First-principles data

With DFT (r2SCAN), we obtain for Fe3 Li2 Na3 O15 Ti2 Zr2 (#143) a calculated band gap of 1.52 eV.
Calculations on Zn8Se7S (F-43m) with hybrid DFT (HSE06) yield a total magnetic moment per atom of 0.00 μB/atom.
With PET-MAD, harmonic, on a structure that the potential relaxed and DFT didn't, we obtain for Cu1 O6 Sc3 (#2) a lowest zone-center optical phonon frequency (MLIP, imaginary shown as negative) of 146 cm-1, an ω_max(Γ) (MLIP, no LO-TO splitting) of 683 cm-1, a lowest phonon frequency at cell-doubling wavevectors from a machine-learning potential (negative if imaginary) of 86 cm-1, a frequency of the most unstable phonon mode with a machine-learned interatomic potential (negative, or 0 if all modes are stable) of 0 cm-1, a phonon ω_max (MLIP) of 704 cm-1 and a MLIP-predicted mean phonon wavenumber of 371 cm-1.
Calculations on wurtzite-kesterite Cu2ZnGeS4 with DFT (r2SCAN) yield a formation enthalpy of -0.56 eV atom⁻¹.
Calculations on Mn4 N3 (#12) with DFT (r2SCAN) yield a ρ_calc of 6.06 g/cm3, a formation energy with respect to competing phases of 5 meV per atom, a cohesive energy (E_coh) of 4.48 eV atom⁻¹ and an electronic density of states at the Fermi level N(EF) of 0.30 per eV per atom.
With r2SCAN+rVV10, we obtain for PbGe3Se4 (Pm-3m) a mean atomic volume of 23.9 A^3/atom.
With DFT (r2SCAN), we obtain for Nd2 O10 Tb4 (#12) a formation enthalpy of -3.53 eV atom⁻¹.
Calculations on As2 Sn2 Zn1 (#141) with r2SCAN+rVV10 yield a B0 of 58 GPa.